DFT results

Compound, Space group, Case, Functional, Remark, Calculated bandgap energy [eV], experimental value
RbPH, "P1, No. 1", on the lattice of CsPH, HSE06, -, 2.6, -
Al2Se3, "I4_1md, No. 109", -, r2SCAN, -, 3.1, "Al2Se3 (defect wurtzite, P63mc): band gap 3.1 eV (300 K)"
ordered GaSb0.25As0.75, "P6_3mc, No. 186", -, B3PW91, -, 1.2, "GaSb0.25As0.75 (alloy, F-43m): band gap 1.08 eV (film, 300 K, photoemission)"
C5H12N2S, P21/c, at 0.5 GPa, HSE06+D3(BJ), doubtful: the cell isn't fully relaxed, 5.1, -